Simulation summary

| Compound | Symmetry | Theory | Result |
|---|---|---|---|
| AlGaIn₂O₆ | Cm, no. 8 | DFT (PBE) | calculated E_gap 1.41 eV |
| AsNiPd | P-62m, no. 189 | RPBE | near-Fermi-level density of states (DOS, window half-width ≈ 0.2 eV) 0.645 states/eV per atom |